formula; symmetry; system; functional; DOS within ~0.4 eV of EF [states/eV per atom]
1T-TiSe2; P-3m1; Si substituting for Ti, 1 in 9; HSEsol; 0.124
SnSTe; R3m, #160; neutral vacant S site (site 1 of 2), 24 atoms per supercell; DFT-r2SCAN; 0.282